Calculated properties

Within r²SCAN+rVV10, the band of the Ge-Si stretch of SiH2 bonded to Cl and Ge (mixed with the motion of the slab's own bonds; one mode per cell) at the reacting site after the step SiH3Cl(g) → SiH2Cl* + H* (at the two atoms of one dimer (bare Si and bare Ge)) on clean Si(001)-2×1 (2.4 nm² cell) (remark: the product may have lower forms) is found to have an average interatomic distance in the bonds that stretch of 2.373 Å, a Cartesian interatomic force constant along the bond of 8.6 eV/Å² and a participation of the named motion in the band of 68 %. The band of the antisymmetric N-H stretch of NH2 bonded to Hf (the lower in wavenumber of 2 such; one mode per cell) at the reacting site after the step N-H* + N-Hf(NH2)3* → (N)2Hf(NH2)2* + NH3 (earlier: HfCl4 binds at N-H and loses Cl as HCl, then NH3 replaces the grafted group's Cl with NH2, releasing HCl (three times)) on β-Si3N4(0001) with 6.0 NH2 and 6.0 NH per nm² (1.5 nm² cell) was studied in r²SCAN+rVV10 (remark: the product may have lower forms), where its average interatomic distance in the bonds that stretch equals 1.016 Å and its Cartesian interatomic force constant along the bond equals 40.6 eV/Å². Within rev-vdW-DF2, the band of the O-H stretch of OH bonded to Ga (one mode per cell) at the reacting site after the step O-H* + SiMe3(NMe2) → O-SiMe3* + HNMe2 on amorphous InGaZnO4 surface model (OH coverage = 6.9 nm⁻²) (cell covering 1.2 square nanometres) (remark: one small patch, and a learned potential made the glass; the product may have lower forms) is found to have an average interatomic distance in the bonds that stretch of 0.974 Å. Within rev-vdW-DF2, the band of the antisymmetric N-C stretch of CH3 bonded to N (mixed with the rock of CH3 bonded to N; one mode per cell) at the reacting site before the step SiMe3* → SiMe2* + Me* (earlier: SiMe3(NMe2) dissociates at its bond to NMe2) on clean (0001) surface of ruthenium (cell covering 1.0 square nanometres) is found to have an average interatomic distance in the bonds that stretch of 1.467 Å. The band of the Si-O stretch of OH bonded to Hf and Si (one mode per cell) at the reacting site before the step O-HfCl2(OH)* + H2O → O-HfCl(OH)2* + HCl (earlier: HfCl4 binds at O-H and loses Cl as HCl, then H2O replaces the grafted group's Cl with OH, releasing HCl) on α-cristobalite SiO2(101) surface with 4.9 single silanol groups per nm² (cell covering 1.6 square nanometres) was studied in rev-vdW-DF2, where its average interatomic distance in the bonds that stretch equals 1.689 Å. The band of the O-H stretch of OH bonded to Hf (one mode per cell) at the reacting site before the step OH* + MeSO3H → O3SMe* + H2O on hydroxylated m-HfO2(-111) (2.3 terminal OH and 2.3 μ-OH per nm²) (cell covering 1.3 square nanometres) was studied in r²SCAN+rVV10, where its average interatomic distance in the bonds that stretch equals 0.961 Å and its Cartesian interatomic force constant along the bond equals 49.7 eV/Å². The band of the C-C stretch of CH bonded to two C and Ir (mixed with the skeletal bend at Ir bonded to two C and 9 Ir; the 3rd highest in wavenumber of 3 such; one mode per cell) at the reacting site after the step RuCp2 → Ru(C5H5)* + C5H5* on bare Ir(111) (1.0 nm² cell) was studied in r²SCAN+rVV10 (remark: the product may have lower forms), where its average interatomic distance in the bonds that stretch equals 1.477 Å, its Cartesian interatomic force constant along the bond equals 21.2 eV/Å² and its participation of the named motion in the band equals 58 %. Within PBEsol, the band of the O-H stretch of weakly hydrogen-bonded OH bonded to three La (the higher in wavenumber of 2 such; one mode per cell) at the reacting site before the step O-H* + O-HfCl3* → (O)2HfCl2* + HCl (earlier: HfCl4 binds at O-H and loses Cl as HCl) on hydroxylated hexagonal La2O3(0001), with 10.0 OH per nm² (1.2 nm² cell) (remark: one of several forms of this termination) is found to have an average interatomic distance in the bonds that stretch of 0.978 Å. Within rev-vdW-DF2, the band of the Ga-N stretch of N bonded to three Ga and Hf (mixed with the symmetric Hf-N stretch of N bonded to three Ga and Hf; the higher in wavenumber of 2 such; one mode per cell) at the reacting site after the step HfCl4 → HfCl3* + Cl* on pristine GaN(10-10) (cell covering 1.0 square nanometres) (remark: the product may have lower forms) is found to have an average interatomic distance in the bonds that stretch of 1.987 Å. The band of the symmetric Rh-N stretch of N bonded to two C and two Rh (mixed with the motion of the slab's own bonds; one mode per cell) at the reacting site before the step NMe2* + H* → HNMe2 (earlier: HNMe2 dissociates at a bond to H) on clean (111) surface of rhodium (cell covering 1.0 square nanometres) was studied in PBEsol, where its average interatomic distance in the bonds that stretch equals 2.069 Å. The band of the Ru-C stretch of C bonded to O, Ru and two W (mixed with the symmetric W-C stretch of C bonded to O, Ru and two W; the higher in wavenumber of 2 such; one mode per cell) at the reacting site after the step Ru(dmbd)(CO)3 → Ru(dmbd)(CO)2* + CO* (dmbd = 2,3-dimethylbutadiene) on clean (110) surface of tungsten (cell covering 1.1 square nanometres) was studied in r²SCAN+rVV10 (remark: the product may have lower forms), where its average interatomic distance in the bonds that stretch equals 1.945 Å, its Cartesian interatomic force constant along the bond equals 9.7 eV/Å² and its participation of the named motion in the band equals 24 %. Within PBEsol, the band of the Hf-O stretch of O bonded to two Al and Hf (mixed with the Al-O stretch of O bonded to two Al and Hf; one mode per cell) at the reacting site after the step O-H* + HfI4 → O-HfI3* + HI on hydroxylated α-Al2O3(0001), with 15.3 bridging OH per nm² (1.4 nm² cell) (remark: the product may have lower forms) is found to have an average interatomic distance in the bonds that stretch of 1.951 Å. Within r²SCAN+rVV10, the band of the Mo-B stretch of B bonded to two Cl and three Mo (mixed with the B-Cl stretch of Cl bonded to B and two Mo; one mode per cell) at the reacting site after the step BCl3 → BCl2* + Cl* on bare Mo(110) (1.1 nm² cell) (remark: the product may have lower forms) is found to have an average interatomic distance in the bonds that stretch of 2.414 Å, a Cartesian interatomic force constant along the bond of 2.7 eV/Å² and a participation of the named motion in the band of 47 %.